With ωB97M-V/C-PCM//B3LYP-D4, we obtain for the aqueous Ge–Si oxidation reaction between H2O2 and the GeH(SiH3)2–SiH3 molecular cluster model of SiGe (3 further explicit waters, etchant at 1 mol/L, one-step oxidation) (remark: this method missed its lab check; the change with temperature is unreliable; ωB97M-V's barriers for Ge and SiGe are far above those from measured etch rates) a log₁₀(k_TST/s⁻¹) per bond (80 °C, [etchant] = 1 M) of -9.4.

With PBE0-D3(BJ)/SMD//B3LYP-D4, we obtain for the aqueous cleavage of the Si-N bond of Si(OH)2-NH in the ring Si(OH)2NH(SiH2NH) (a cluster model of silicon nitride) by water (helped by H3PO4) (3 further explicit waters, etchant at 1 mol/L, associative path) (remark: this method missed its lab check; the change with temperature is unreliable; ωB97M-V's Si-N barriers are far below those from measured etch rates) a log₁₀(k_TST/s⁻¹) per bond (80 °C, [etchant] = 1 M) of 9.7 and a log₁₀(k_TST/s⁻¹) per bond (160 °C, [etchant] = 1 M) of 8.5.

With DLPNO-CCSD(T)/CBS//B3LYP-D4 plus ωB97M-V/SMD solvation, we obtain for the aqueous cleavage of the Si-Si bond of SiH2-SiH2 in the ring SiH2(SiH2)3 (a cluster model of amorphous silicon) by F⁻ (3 further explicit waters, etchant at 1 mol/L, associative path) (remark: this method missed its lab check; the change with temperature is unreliable) a log₁₀(k_TST/s⁻¹) per bond (80 °C, [etchant] = 1 M) of 2.4.

Calculations on the cleavage of the Ge–Si bond by HCl in water for the Ge(SiH3)(OH)2-SiH3 cluster model of SiGe (3 further explicit waters, etchant at 1 mol/L, its parts already together, direct path with no adduct) with r2SCAN-D4/SMD//B3LYP-D4 (remark: this method missed its lab check; the change with temperature is unreliable; ωB97M-V's barriers for Ge and SiGe are far above those from measured etch rates) yield a log10 of the pseudo-first-order Eyring rate constant per bond in s⁻¹ at 80 °C and 1 mol/L preassociated etchant of -9.6.